## tetragonal Cs2Sr2BiAs [P4mm]
PBEsol+D3(BJ) results
cell volume per atom: 41.4 Å3/atom

## Mg2PbGeAs4 [I-4]
PBEsol+D3(BJ) results
remark: doubtful: it includes the strain energy of another functional's geometry
ΔHf: -0.10 eV/atom

## Rb2Sb2STe3 [P1]
TASK results
average electron effective mass: 0.69 m_e

## orthorhombic SrSnSSe [Pmm2]
DFT-HSE06 results
calculated minimum direct band gap: 0.681 eV